Calculated properties

a Si dangling bond (backed by two N and one O) near the interface of SiO2 on Si3N4, 0.7 Å into the amorphous Si3N4 from interface 2 by HISS (remark: one site in one model; its depth differs with its charge; the same calculation in HSE06 missed its lab check) → trap energy E_T − E_V for the +1/0 transition, with respect to the a-Si3N4 valence band 2.40 eV